Calculated properties

* Ti6CuGa2 (#189), (10-10) slab, d_slab = 6.3 Å: PBEsol DOS near EF (about ±0.2 eV) 1.520 states/eV per atom